DFT results

With r2SCAN, we obtain for Y3RuGa (space group Fmmm) a (ρλ)_max (worst transport axis) of 26.6 ×10⁻¹⁶ Ω m². Calculations on Cu4ZnS4 (space group No. 121) with r2SCAN yield a (ρλ)_max (worst transport axis) of 14.3 ×10⁻¹⁶ Ω m². Calculations on La5Pt5Au2 (space group No. 12) with r2SCAN yield a (ρλ)_max (worst transport axis) of 34.2 ×10⁻¹⁶ Ω m². Calculations on ZrTa4Nb (space group No. 164) with r2SCAN yield a (ρλ)_max (worst transport axis) of 6.20 ×10⁻¹⁶ Ω m².